Computed values

When an H atom (neighbours Ga at 1.61 Å (which has 3 O), In at 2.07 Å (5 O); nearest O at 2.57 and 2.65 Å) at an O vacancy holding one H (charge 0; as H on metal; the missing O was bonded to 1 In and 2 Ga; nearest metals Ga at 1.8 Å, In at 2.1 Å, Ga at 2.8 Å, In at 3.5 Å and Ga at 3.7 Å) in amorphous In-Ga oxide (In:Ga = 1:1) is calculated with LAK on r2SCAN geometries (remark: a learned potential made the glass; it may ionize in a larger cell; this form is never the stable one in HSE06), the net s spin on the atom (in its PAW sphere) is 0.006 electrons.
When CdTe [F-43m] (in shear on (110) along [1-10], other stresses relaxed) is calculated with PBEsol (remark: not checked against measurements; in r2SCAN an instability sets in before the peak), the engineering shear strain at the peak stress is 56 %.
When vacancy-mediated palladium diffusion in AlOs [Pm-3m, no. 221] (substitutional on the Al site, paired with V_Al) is calculated with r2SCAN (remark: in the lowest pair an atom of Os has filled the Al vacancy and left its own site empty), the Bader charge of Pd (in the lowest state) is -0.28 e, the magnetic moment of Pd (in the lowest state) is 0 μB, the relaxation volume (in the lowest state) is 0.0 Å³, the shortest Pd-Os distance (in the lowest state) is 2.59 Å and the shortest Pd-Al distance (in the lowest state) is 2.82 Å.
When the reaction Si-N + HBr → Si-Br + H-N of one molecule with one Si-N bond in Hf2Si2O5N2 with an amorphous structure (at one 1.75 Å bond picked for a low transition state and as typical, with the attacked Si bonded to 2 O and 2 N, and the leaving N to 3 Si at angles of 110° and 120° to the bond) is calculated with PBE0-D3(BJ) on r2SCAN+rVV10 geometries (remark: a learned potential made the glass; the attacked bond doesn't fully break; a higher saddle may lie on the way), the calculated gap of the cell at Γ (at the transition state) is 4.76 eV.
When an O atom (bonded to 3 Ga; 2.62 Å from the defect) at interstitial H (charge +1; as a hydroxyl; nearest metals Ga at 2.5 Å, In at 2.6 Å, Ga at 2.6 Å, In at 2.6 Å and Ga at 2.7 Å) in indium gallium oxide (amorphous, 1 In per 5 Ga) is calculated with LAK on r2SCAN geometries (remark: such values missed their lab check; a learned potential made the glass), the quadrupole coupling C_Q of ¹⁷O is 4.93 MHz.
We ran rev-vdW-DF2 on the reaction H2* → 2 H* on Si-terminated IrSi(011) (axes b < a < c) precovered with 7.6 Si per nm² (1.57 nm² of surface per periodic cell) and found that its H-H distance in the transition state (breaking bond) is 0.94 Å, its magnitude of the transition state's imaginary frequency (rigid slab) is 402 cm-1, its net Bader charge on the adsorbate in the transition state is -0.27 e and its zero-point correction to the forward barrier is -0.01 eV.
When the aqueous complexation reaction [Cr(H2O)6]³⁺ + I⁻ = [CrI(H2O)5]²⁺ + H2O is calculated with PBE0-D3(BJ)/SMD//B3LYP-D4 with no outer waters (remark: the same calculation in ωB97M-V/SMD missed its lab check; the method's mean absolute error on like measurements is 10.0 log units), the log10 of the binding constant at 25 °C is 5.1.
We ran HSE06 on O-vacancy defect near the interface of an amorphous HfO2 film on amorphous Al2O3 (layer: amorphous HfO2, distance from interface 1: 5.5 Å, bonded atoms: 3 Hf) (remark: one site in one model) and found that its net spin moment (charge state 0) is 0.00 μB and its shortest distance across the vacancy, Hf-Hf (charge state 0) is 3.38 Å.
We ran HSE06 on a sulfur–sulfur defect pair (S(O)–S(O)) in monoclinic HfO2 (charge -1, spin 1/2, on the O site with 3 Hf at a mean 2.08 Å and the O site with 3 Hf at a mean 2.08 Å, about C1 symmetry, nucleus: Hf with 7 O at 2.07 to 2.29 Å, 3.09 Å from the atom with the most spin) and found that its net spin on the atom (in its Voronoi cell) is 0.198 electrons, its net s spin on the atom (in its PAW sphere) is 0.001 electrons, its net p spin on the atom (in its PAW sphere) is 0.003 electrons and its net d spin on the atom (in its PAW sphere) is 0.168 electrons.
We ran HSE06 band edges on the r2SCAN+rVV10 line-up on the short-circuited Ru(0001)/Pca2_1-Hf0.5Zr0.5O2(111)/Ru(0001) heterostructure (6 cation planes thick, ordered alloy, hcp Ru strained to fit the film, abrupt single-domain model, polarization counted from cubic fluorite, with Zn in place of all the outermost cations and 1 O removed for each outermost cation at its top interface, polarized toward the top interface) (remark: this method missed its lab check) and found that its electron barrier (interface that the polarization points away from) is 2.27 eV, its electron barrier (interface that the polarization points toward) is 3.03 eV, its hole barrier (interface that the polarization points away from) is 3.46 eV and its hole barrier (interface that the polarization points toward) is 2.71 eV.
When a single germanium vacancy near the boundary between SiO2 and (110) Si0.75Ge0.25 pseudomorphically strained to silicon (depth in Si0.75Ge0.25 = 4.8 Å relative to interface 1, first-shell neighbours 1×Ge, 3×Si) is calculated with TASK (remark: one site in one model; a nearby site is lower; a lower state of another sort isn't counted; the carrier is trapped on other atoms nearby; the same calculation in HSE06 missed its lab check), the effective correlation energy U (charge 0) is 0.71 eV and the effective correlation energy U (charge -1) is 0.21 eV.
We ran optB88-vdW//rev-vdW-DF2 on the reaction CH3OH* → CH3* + OH* on Mo/Si-terminated tetragonal MoSi2(110) (remark: not checked against measurements) and found that its reaction energy (each species adsorbed separately) is -0.75 eV.
When Si-C bond cleavage of the SiF3-CH2F cluster by F⁻ in aqueous solution (pristine or plasma-exposed low-k film model) (3 extra explicit H2O, [etchant] = 1 M, associative pathway) is calculated with r2SCAN-D4/SMD//B3LYP-D4 (remark: this method missed its lab check; the change with temperature is unreliable), the log10 of the Eyring rate per bond in s⁻¹ (80 °C, 1 mol/L of etchant) is -3.0.
We ran r2SCAN+rVV10//rev-vdW-DF2 on NbCl5* → NbCl4* + Cl* on Si-terminated NbSi2(10-12) with 13.7 Si/nm² preadsorbed (1.53 nm² of surface per periodic cell) (remark: the same calculation in rev-vdW-DF2 missed its lab check on clean surfaces' barriers; a ligand has nearly left the adsorbed molecule; the layer has a lower arrangement that the search missed; the surface itself rearranges) and found that its activation barrier from the adsorbed reactant is 0.25 eV.
When H3O⁺-assisted Si–O scission of Si(NH2)(OH)2-OSiH3 (SiON cluster model) by H3PO4 in water (explicit solvation by 3 extra waters, 1 molar etchant in preassociated form, associative channel) is calculated with LC-ωPBE-D3(BJ)/SMD//B3LYP-D4 (remark: this method missed its lab check), the Gibbs energy of the third intermediate relative to the separated reactants (adduct, 25 °C) is -14.2 kJ/mol, the Gibbs energy of the fourth transition state relative to the separated reactants (Si-O breaks and H transfer, 25 °C) is 16.5 kJ/mol, the Gibbs energy of the fourth intermediate relative to the separated reactants (adduct, 25 °C) is -35.8 kJ/mol, the Gibbs energy of the fifth transition state relative to the separated reactants (H transfer, 25 °C) is -2.4 kJ/mol, the Gibbs energy of the fifth intermediate relative to the separated reactants (adduct, 25 °C) is 1.3 kJ/mol and the Gibbs energy of the sixth transition state relative to the separated reactants (Si-O breaks, 25 °C) is 8.9 kJ/mol.
We ran DD-PBE0 on HSE06 geometries on As on C's site next to interstitial C in C [Fd-3m] (charge +2, spin 1/2, about Cs symmetry, nucleus: C with 4 C at 1.52 to 1.55 Å, 2.29 Å from the atom with the most spin, mean of 2 alike) and found that its isotropic ¹³C hyperfine coupling a is 29.7 MHz, its axial ¹³C hyperfine coupling b (A∥ = a + 2b) is 5.11 MHz and its net spin on the atom (in its Voronoi cell) is 0.037 electrons.